PdAl (P213), Cl on Al's site | r2SCAN | relaxation volume in a 216-site supercell: 7.0 Å3 | separation between the defect atom and its nearest Pd neighbour: 2.65 Å | Bader charge on the Cl point-defect atom: -0.53 e
W5Si3 (I4/mcm), Si vacancy, the 4a Si site | r2SCAN | relaxation volume in a 192-site supercell: -5.6 Å3 | shortest vacancy–Si distance: 2.37 Å
indium gallium zinc oxide (P2/m, monoclinic), F<sub>i</sub>-F<sub>O</sub> associate, with its cations ordered, in its lowest form at each charge | r2SCAN (remark: not checked against measurements) | relaxation volume of the defect with charge 0: 10.3 Å3 | dE_f/dε for biaxial strain in the (001) plane, tension positive, q = 0: -220 meV/% | strain derivative of the defect formation energy under uniaxial tension along [100], charge state 0: -52 meV/%
CuAu-I ordered GaInAs<sub>2</sub> (P-4m2, tetragonal), Mn<sub>Ga</sub> center, an ordered alloy, in its lowest form at each charge | HSE06 (remark: not checked against measurements) | charge-state -1 relaxation volume, Fermi level pinned to the valence band edge: 4.8 Å3 | relaxation volume (charge state -1, electron reservoir at the CBM): -11.8 Å3 | formation energy shift per percent of tensile biaxial (001) strain, q = -1, at E<sub>F</sub> = E<sub>V</sub>: -3 meV/% | strain derivative of the defect formation energy, dE_f/dε, for uniaxial tensile stress along [100] (tetragonal cell axes), q = -1, E<sub>F</sub> at the VBM: -1 meV/%
theta-copper dialuminide, vanadium-on-aluminum substitution | r2SCAN (remark: not checked against measurements) | Ω<sub>rel</sub>: -1.3 Å3 | solute local moment: 2.2 μB | total magnetization change on defect formation: 2.4 μB | dE_f/dε for biaxial strain in the (001) plane, tension positive: -8 meV/% | dE_f/dε (uniaxial stress ∥ [100], tensile ε > 0): -3 meV/%
sapphire (aluminum(III) oxide), F<sub>O</sub> center, in its lowest form at each charge | DD-r²SCAN (remark: not checked against measurements) | charge-state -1 relaxation volume, Fermi level pinned to the valence band edge: 7.2 Å3 | relaxation volume (charge state -1, electron reservoir at the CBM): -0.8 Å3 | formation energy shift per percent of tensile biaxial (001) strain, q = -1, at E<sub>F</sub> = E<sub>V</sub>: -339 meV/% | minimum ∂E<sub>form</sub>/∂ε over orientations, uniaxial tension along [100] with lateral relaxation, charge state -1, Fermi level at E<sub>v</sub>: -178 meV/% | max. dE_f/dε over orientations (uniaxial stress ∥ [100], tensile ε > 0, q = -1, E<sub>F</sub> = E<sub>VBM</sub>): -65 meV/%
TiSi2 (Fddd), Mn on Ti's site, with a the shortest axis and c the longest | r2SCAN (remark: it's magnetic in only some functionals) | relaxation volume in a 192-site supercell: -5.7 Å3 | separation between the defect atom and its nearest Si neighbour: 2.50 Å | Bader charge on the Mn point-defect atom: 0.37 e | μ_Mn of the defect atom (local, > 0 if aligned with the cell moment): 2.37 μB
B20 cobalt monosilicide, Ge<sub>Co</sub> center | RPBE (remark: not checked against measurements) | Ω<sub>rel</sub>: 9.0 Å3 | dE_f/dε for biaxial strain in the (001) plane, tension positive: -141 meV/% | dE_f/dε (uniaxial stress ∥ [100], tensile ε > 0): -51 meV/%
moly disilicide (I4/mmm, tetragonal), Ru<sub>Mo</sub> center | r2SCAN | relaxation volume in a 225-site supercell: -2.1 Å3 | separation between the defect atom and its nearest Si neighbour: 2.63 Å | Bader charge on the Ru point-defect atom: -0.69 e
C-type yttrium sesquioxide, O<sub>i</sub>-O<sub>i</sub> associate, in its lowest form at each charge | r2SCAN (remark: not checked against measurements) | charge-state -2 relaxation volume, Fermi level pinned to the valence band edge: 17.9 Å3 | relaxation volume (charge state -2, electron reservoir at the CBM): 9.2 Å3 | lower bound over defect orientations of the formation energy change per unit tensile biaxial strain in the (001) plane, charge -2, Fermi level at VBM: -200 meV/% | maximum dE_f/dε over defect orientations for biaxial tensile strain in the (001) plane, q = -2, E<sub>F</sub> at the VBM: -137 meV/% | minimum ∂E<sub>form</sub>/∂ε over orientations, uniaxial tension along [110] with lateral relaxation, charge state -2, Fermi level at E<sub>v</sub>: -129 meV/% | max. dE_f/dε over orientations (uniaxial stress ∥ [110], tensile ε > 0, q = -2, E<sub>F</sub> = E<sub>VBM</sub>): -32 meV/%
fcc iridium, Ag<sub>Ir</sub> center | r2SCAN (remark: the same calculation in PBEsol missed its lab check) | Ω<sub>rel</sub>: 2.3 Å3 | dE_f/dε for biaxial strain in the (111) plane, tension positive: -81 meV/% | dE_f/dε (uniaxial stress ∥ [100], tensile ε > 0): -24 meV/%
calcium disilicide (R-3m, rhombohedral), N<sub>i</sub> center | r2SCAN | relaxation volume in a 192-site supercell: 9.5 Å3 | separation between the defect atom and its nearest Si neighbour: 1.67 Å | Bader charge on the N point-defect atom: -2.10 e